Simulation summary

Crystal; System; Theory; Remark; Result
In in place of one Sc atom 4.9 Å below the Al/Sc-terminated Al3Sc(111) surface; -; BEEF-vdW on rescaled rev-vdW-DF2 geometries; the same calculation in rev-vdW-DF2 missed its lab check on pure metals; energy change on replacing one scandium atom with indium drawn from gaseous InH3 less 3/2 H2, the removed atom going to solid scandium 1.52 eV
S substituting for one Ni atom at a depth of 2.1 Å in Al/Ni-terminated NiAl(110); -; r²SCAN+rVV10 on rescaled rev-vdW-DF2 geometries; the same calculation in rev-vdW-DF2 missed its lab check on pure metals; "energy of substituting sulfur from gaseous H2S less H2 for nickel, with the removed atom going to ferromagnetic solid nickel 2.16 eV; ΔE_seg (this site minus the equivalent site at 4.2 Å depth) -0.65 eV"
In in place of one Si atom 2.6 Å below the Si-terminated MnP-type RhSi(011) surface; axes b < a < c; BEEF-vdW on rescaled rev-vdW-DF2 geometries; the same calculation in rev-vdW-DF2 missed its lab check on pure metals; "energy change on replacing one silicon atom with indium drawn from gaseous InH3 less 3/2 H2, the removed atom going to solid silicon -0.31 eV; ΔE_seg (this site minus the equivalent site at 4.2 Å depth) -0.40 eV"
substitutional Mg at the Cu site 1.0 Å below the Al-terminated θ-CuAl2(001) surface; -; BEEF-vdW on rescaled rev-vdW-DF2 geometries; the same calculation in rev-vdW-DF2 missed its lab check on pure metals; "substitution energy E_sub (Mg on the Cu site, elemental solid reference states) 1.02 eV; ΔE_seg (this site minus the equivalent site at 3.5 Å depth) -0.59 eV"
C in place of one W atom 3.1 Å below the Si-terminated tetragonal WSi2(112) surface; C relaxes off the site; BEEF-vdW on rescaled rev-vdW-DF2 geometries; "the same calculation in rev-vdW-DF2 missed its lab check on pure metals; a host atom moved far off its site; metastable, as a structure with a displaced host atom lies lower"; reaction energy for C substitution on the W site, consuming CH4(g) and producing 2 H2(g) and W(s) 5.55 eV
Ge in place of one Si atom 4.5 Å below the Si-terminated CoSi2(111) surface; -; r²SCAN+rVV10 on rescaled rev-vdW-DF2 geometries; "the same calculation in rev-vdW-DF2 missed its lab check on pure metals; the thin clean slab is slightly more stable with its upper planes slid"; "substitution energy E_sub (Ge on the Si site, elemental solid reference states) 0.73 eV; ΔE_seg (this site minus the equivalent site at 6.1 Å depth) 0.00 eV"
Br_Ti defect 4.5 Å below the Ti(0001) surface; -; r²SCAN+rVV10 on rescaled rev-vdW-DF2 geometries; "the same calculation in rev-vdW-DF2 missed its lab check on pure metals; magnetic, but relaxed without spin"; reaction energy for substituting Br for Ti, consuming HBr(g) and yielding ½ H2(g) and Ti(s) 0.99 eV
one molybdenum atom replacing a host atom 1.9 Å beneath the (0001) face of ferromagnetic cobalt; -; BEEF-vdW on rescaled rev-vdW-DF2 geometries; the same calculation in rev-vdW-DF2 missed its lab check on pure metals; "E_sub (Mo from Mo(s), Co to FM Co(s)) 0.77 eV; ΔE_seg (this site minus the equivalent site at 4.0 Å depth) -0.02 eV"
Ag substituting for one Cu atom in the first layer of the Cu(110) surface; -; r²SCAN+rVV10 on rescaled rev-vdW-DF2 geometries; the same calculation in rev-vdW-DF2 missed its lab check on pure metals; "substitution energy E_sub (Ag on the Cu site, elemental solid reference states) -0.19 eV; ΔE_seg (this site minus the equivalent site at 3.7 Å depth) -0.70 eV"
Si-terminated NbSi2(10-12) with one Si atom in the surface plane replaced by Ti; -; RPBE on rescaled rev-vdW-DF2 geometries; the same calculation in rev-vdW-DF2 missed its lab check on pure metals; "substitution energy E_sub (Ti on the Si site, elemental solid reference states) 1.19 eV; ΔE_seg (this site minus the equivalent site at 4.1 Å depth) 0.20 eV"
single In-for-Co substitution 0.1 Å under the mixed Co–Si termination of CoSi(100); indium relaxes away from the ideal site; BEEF-vdW on rescaled rev-vdW-DF2 geometries; "the same calculation in rev-vdW-DF2 missed its lab check on pure metals; the clean slab may be magnetic"; incorporation energy of In in place of Co (In supplied by gaseous InH3 minus 3/2 H2, removed atom added to the ferromagnetic Co crystal) -1.60 eV
substitutional N at the Si site 2.1 Å below the Sc-terminated ScSi(010) surface; axes c < a < b; RPBE on rescaled rev-vdW-DF2 geometries; "the same calculation in rev-vdW-DF2 missed its lab check on pure metals; run without spin, though it may be magnetic"; "energy change on replacing one silicon atom with nitrogen drawn from gaseous NH3 less 3/2 H2, the removed atom going to solid silicon 1.75 eV; ΔE_seg (this site minus the equivalent site at 5.4 Å depth) -0.33 eV"
substitutional As on one Al site 5.4 Å below the Al-terminated Al3Ti(110) surface; -; RPBE on rescaled rev-vdW-DF2 geometries; the same calculation in rev-vdW-DF2 missed its lab check on pure metals; energy change on replacing one aluminum atom with arsenic drawn from gaseous AsH3 less 3/2 H2, the removed atom going to solid aluminum -0.47 eV
N_Nb defect 4.6 Å below the Nb(110) surface; nitrogen relaxes away from the ideal site; r²SCAN+rVV10 on rescaled rev-vdW-DF2 geometries; the same calculation in rev-vdW-DF2 missed its lab check on pure metals; energy change on replacing one niobium atom with nitrogen drawn from gaseous NH3 less 3/2 H2, the removed atom going to solid niobium 0.70 eV
S in place of one Mo atom 4.0 Å below the stepped Mo(321) surface; -; r²SCAN+rVV10 on rescaled rev-vdW-DF2 geometries; the same calculation in rev-vdW-DF2 missed its lab check on pure metals; substitution energy of S for Mo (S referenced to gas-phase H2S minus H2, Mo to solid Mo) 1.54 eV
one zinc atom replacing a host atom 4.0 Å beneath the (111) face of ferromagnetic nickel; -; RPBE on rescaled rev-vdW-DF2 geometries; the same calculation in rev-vdW-DF2 missed its lab check on pure metals; E_sub (Zn from Zn(s), Ni to FM Ni(s)) -0.34 eV
substitutional Zn at the Ta site 0.8 Å below the Si-terminated TaSi2(10-12) surface; zinc relaxes away from the ideal site; RPBE on rescaled rev-vdW-DF2 geometries; the same calculation in rev-vdW-DF2 missed its lab check on pure metals; "substitution energy E_sub (Zn on the Ta site, elemental solid reference states) 1.59 eV; ΔE_seg (this site minus the equivalent site at 4.2 Å depth) -2.01 eV"
Si-terminated hexagonal MoSi2(10-11) with one Mo atom 1.7 Å below the surface replaced by N; nitrogen relaxes away from the ideal site; rev-vdW-DF2; "this method missed its lab check on pure metals; metastable, as a structure with a displaced host atom lies lower"; "energy change on replacing one molybdenum atom with nitrogen drawn from gaseous NH3 less 3/2 H2, the removed atom going to solid molybdenum 2.51 eV; ΔE_seg (this site minus the equivalent site at 4.6 Å depth) -1.75 eV"
W substituting for one Pd atom in the first layer of the Pd(111) surface; -; RPBE on rescaled rev-vdW-DF2 geometries; the same calculation in rev-vdW-DF2 missed its lab check on pure metals; "substitution energy E_sub (W on the Pd site, elemental solid reference states) -0.38 eV; ΔE_seg (this site minus the equivalent site at 4.5 Å depth) 0.91 eV"
Sn substituting for one Si atom in the topmost atomic layer of Si-terminated C54 TiSi2(111); cell edges a₀ < b₀ < c₀; BEEF-vdW on rescaled rev-vdW-DF2 geometries; "the same calculation in rev-vdW-DF2 missed its lab check on pure metals; the clean surface is partly reconstructed"; "substitutional defect formation energy with chemical potentials from solid α-Sn and solid Si -0.25 eV; ΔE_seg (this site minus the equivalent site at 4.4 Å depth) -1.77 eV"
Si substituting for one Ru atom in the first layer of the Ru(10-10) surface; -; RPBE on rescaled rev-vdW-DF2 geometries; the same calculation in rev-vdW-DF2 missed its lab check on pure metals; "substitution energy E_sub (Si on the Ru site, elemental solid reference states) -1.88 eV; ΔE_seg (this site minus the equivalent site at 4.6 Å depth) -1.52 eV"
Si_Ir defect 4.4 Å below the Ir(111) surface; -; BEEF-vdW on rescaled rev-vdW-DF2 geometries; the same calculation in rev-vdW-DF2 missed its lab check on pure metals; substitution energy E_sub (Si on the Ir site, elemental solid reference states) -0.24 eV
Si_Pt antisite 1.0 Å below the Si-terminated PtSi(011) surface; lattice constants ordered b < a < c, silicon displaced from the site upon relaxation; rev-vdW-DF2; this method missed its lab check on pure metals; "substitution energy E_sub (Si on the Pt site, elemental solid reference states) 2.04 eV; ΔE_seg (this site minus the equivalent site at 4.0 Å depth) -0.71 eV"
substitutional As at the Ni site 0.7 Å below the Si-terminated NiSi2(111) surface; arsenic relaxes away from the ideal site; rev-vdW-DF2; this method missed its lab check on pure metals; "incorporation energy of As in place of Ni (As supplied by gaseous AsH3 minus 3/2 H2, removed atom added to the ferromagnetic Ni crystal) 0.42 eV; ΔE_seg (this site minus the equivalent site at 3.8 Å depth) -2.86 eV"